Task: estimate the SCAN+rVV10 result for IrF4 (Fdd2, no. 43) (at 7.5 GPa).
Answer: total magnetic moment per atom 0.20 Bohr magnetons per atom

Task: estimate the r2SCAN result for Sn3Pd2Ni6Sb (Pmm2, no. 25) (+0.5% uniaxial strain along [001]).
Answer: lattice parameter a 4.328 Å, lattice parameter b 5.062 Å, c 8.814 Å, ρ 8.969 g/cm3, average nearest-neighbor distance ⟨dNN⟩ 2.553 Å and shortest Sb–neighbor distance in the first coordination shell 2.613 Å

Q: What does PBEsol give for MgScIr4 (F-43m)?
A: The ρ is 14.26 g/cm3, the average nearest-neighbor distance ⟨dNN⟩ is 2.731 Å, the lattice parameter a is 7.309 Å and the Sc-site bond length averaged over the 16 nearest neighbours is 3.064 Å.

Q: What does r2SCAN give for Nb6Mg3Ag (Amm2) (on the lattice of Nb6AgHg3)?
A: The average nearest-neighbor distance ⟨dNN⟩ is 2.833 Å and the Mg-site bond length averaged over the 14 nearest neighbours is 3.146 Å.

Task: estimate the PET-MAD-S 1.6+D3(BJ) (machine-learned potential) result for K2CsF3 (P-3m1, no. 164).
Answer: bulk modulus B0 33 GPa

Q: What does rSCAN give for SnSrSb2O8 (C2/m, no. 12) (remark: doubtful: it includes the strain energy of another functional's geometry)?
A: The E_form is -1.82 eV per atom.

Q: What does HSE06 give for AlIrZrSr (F-43m, no. 216)?
A: The electron band mass is 0.27 m₀.

Task: estimate the HSE06 result for Sc2SbS (R-3m).
Answer: calculated bandgap 0.00 eV

Q: What does r2SCAN give for TaZr4N4 (I4/m, no. 87) (+3% biaxial strain in the (001) plane, other dimensions held)?
A: The average nearest-neighbor distance ⟨dNN⟩ is 2.272 Å, the shortest Ta–neighbor distance in the first coordination shell is 2.268 Å and the largest Ta–ligand distance in the first coordination shell is 2.268 Å.

Q: What does SOGGA give for Ga2ScB3N6 (P-62m) (on the lattice of Ga2AlB3N6) (remark: doubtful)?
A: The electron band mass is 1.30 m₀.

Q: What does MS1 give for Bi2SrS4 (R-3m, no. 166)?
A: The calculated minimum vertical band gap is 1.392 eV.

Q: What does OFR2 give for Sn3In3Au4Sb2 (R3m, no. 160) (+1% biaxial strain in the (0001) plane)?
A: The mean density of states in a window of roughly ±0.4 eV centred on EF is 0.437 states/eV per atom.